At the PBEsol on rescaled r2SCAN geometries level, an unsupported nanowire of diameter 1.18 nm with its axis along [110], made of tetragonal Al3Os2 (space group I4/mmm, #139) (35 atoms/cell, cell formula Al21Os14) (remark: partly reconstructed from the ideal cut; its moments gain little, and may vanish with more k-points) shows a maximum atomic magnetic moment of 0.47 μ_B, a minimum local magnetic moment (negative if antiparallel to the largest) of 0.00 μ_B and a net magnetic moment per 35-atom cell (sum of atomic moments) of 0.91 μ_B.
According to r2SCAN, (11-20) cleavage of hexagonal AlTi2C (space group P63/mmc, #194) (MAX-phase structure, cut between atomic planes 1.53 Å apart, with Ti, Al and C outermost on both sides) (remark: r2SCAN probably overstates the clean faces' magnetism) has a max. atomic magnetic moment (rigid opening displacement δ = 1.4 Å) of 0.29 μ_B, a max. atomic magnetic moment (rigid opening displacement δ = 1.9 Å) of 0.38 μ_B, a max. atomic magnetic moment (rigid opening displacement δ = 2.6 Å) of 0.43 μ_B, a max. atomic magnetic moment (rigid opening displacement δ = 3.6 Å) of 0.46 μ_B and a maximum local magnetic moment at large rigid separation of 0.47 μ_B.
According to r2SCAN, cleavage along a (100) plane doped with Nb at Mo sites in cubic molybdenum (space group Im-3m, #229) (Γ_Nb = 2.52 nm⁻² (1 per 4 primitive 2D cells), cell charge q = 0, cleaved between atomic planes spaced by 1.58 Å) (remark: may be of another magnetic state; r2SCAN probably overstates the clean faces' magnetism) has a max. atomic magnetic moment (rigid opening displacement δ = 2.2 Å) of 0.81 μ_B and a maximum local magnetic moment at large rigid separation of 0.99 μ_B.
At the RPBE on rescaled PBEsol geometries level, a free-standing (0001) nanofilm (thickness 0.79 nm) of hexagonal cobalt (space group P63/mmc, #194) (4-atomic-layer slab, ordered H adsorption on the top side at a coverage of 9.6 × 10¹⁴ atoms/cm²) shows a maximum atomic magnetic moment of 1.77 μ_B, a minimum local magnetic moment (negative if antiparallel to the largest) of -0.01 μ_B and a net magnetic moment per 9-atom cell (sum of atomic moments) of 13.62 μ_B.
According to RPBE on rescaled r2SCAN geometries, a free-standing (10-10) nanofilm (thickness 3.03 nm) of hexagonal tungsten carbide (space group P-6m2, #187) (thickness: 24 atomic layers, surfaces: nonequivalent, top termination: C) (remark: functionals differ widely on its moments) has a maximum atomic magnetic moment of 0.07 μ_B, a minimum local magnetic moment (negative if antiparallel to the largest) of 0.00 μ_B and a net magnetic moment per 24-atom cell (sum of atomic moments) of 0.08 μ_B.
According to r2SCAN, (111) cleavage of cubic TiRu (space group Pm-3m, #221) (cleaved between atomic layers 0.89 Å apart, one surface Ti-terminated and the other Ru-terminated) (remark: r2SCAN probably overstates the clean faces' magnetism) has a max. atomic magnetic moment (rigid opening displacement δ = 2.6 Å) of 0.20 μ_B, a max. atomic magnetic moment (rigid opening displacement δ = 3.6 Å) of 0.18 μ_B and a maximum local magnetic moment at large rigid separation of 0.24 μ_B.
According to PBEsol on rescaled r2SCAN geometries, a free-standing 0.98 nm diameter [001] nanowire of Ta2Si (space group I4/mcm) (24 atoms per repeat, as Ta16Si8) (remark: partly reconstructed from the ideal cut; functionals differ widely on its moments; another spin state competes) has a maximum atomic magnetic moment of 0.09 μ_B, a minimum local magnetic moment (negative if antiparallel to the largest) of 0.00 μ_B and a net magnetic moment per 24-atom cell (sum of atomic moments) of 0.25 μ_B.